DFT results

| compound | symmetry | functional | remark | energy of mixing from LaNiO2 and LaNiN2 in the P4/mmm structure [meV/atom] |
|---|---|---|---|---|
| orthorhombic La2Ni2ON3 | Fmmm | r²SCAN | doubtful: the cell and its end members may not have kept one structure | -28.92 |